Simulation summary

formula  symmetry  method  D(E) averaged from about 0.2 eV below to about 0.2 eV above EF [states/eV per atom]
SrLuZn2Ga2  P-3m1  HSE06  0.330